[DFT-LDA] monoclinic ordered In0.5Ga0.5AlO3 (001) surface in C2/c, film thickness 10.4 Å: VBM depth below vacuum = 7.23 eV
[hybrid DFT (HSE06)] tetragonal KHBr2 (100) surface in I4/mcm, film thickness 7.3 Å: VBM depth below vacuum = 7.62 eV
[r2SCAN+D4] monoclinic InAl2As3 (010) surface in Cc, film thickness 12.3 Å: VBM depth below vacuum = 5.42 eV
[HISS+SOC] Y2Sc5N7 in C2/m, (100) surface, 10.2 Å film: VBM depth below vacuum = 3.58 eV
[HLE16] Bi2Sb4S3Te6 in Cm, sheet, 1 layer (remark: doubtful): VBM depth below vacuum = 6.45 eV
[WC] KAsF6 in R-3m, (11-20) surface, 11.2 Å film: VBM depth below vacuum = 9.43 eV
[MS-PBEl] monoclinic ordered PdSe0.5S1.5 (100) surface in P2_1, film thickness 11.5 Å: VBM depth below vacuum = 4.80 eV
[DFT (r2SCAN)] scheelite-type CaMoO4 in I41/a, (101) surface, 14.2 Å film: VBM depth below vacuum = 6.40 eV